## α-cristobalite SiO₂(101) with a single-silanol surface concentration of 4.9 × 10¹⁴ cm⁻², reaction O-H* + B(OMe)3 → O-B(OMe)2* + MeOH (first ligand exchange), periodic cell with a 1.63 nm² cross section
transition-state theory on rev-vdW-DF2//r²SCAN+rVV10 results
remark: r2SCAN+rVV10 missed its lab check on barriers
decadic logarithm of the unimolecular rate constant (s⁻¹) for reaction of the adsorbed complex at 100 °C: 0.5
decadic logarithm of the unimolecular rate constant (s⁻¹) for reaction of the adsorbed complex at 200 °C: 2.9
decadic logarithm of the unimolecular rate constant (s⁻¹) for reaction of the adsorbed complex at 300 °C: 4.3
decadic logarithm of the unimolecular rate constant (s⁻¹) for reaction of the adsorbed complex at 400 °C: 5.4

## Ge(111), with one H on each top Ge atom, reaction Ge-H* + TiCl4 → Ge-TiCl3* + HCl (ligand exchange on a hydrogen-ended surface), 1.25 nm² cell
transition-state theory on r²SCAN+rVV10 results
remark: not checked against measurements
log k (base 10, s⁻¹) referenced to the adsorbed state, T = 300 °C: -1.3
log k (base 10, s⁻¹) referenced to the adsorbed state, T = 400 °C: 0.7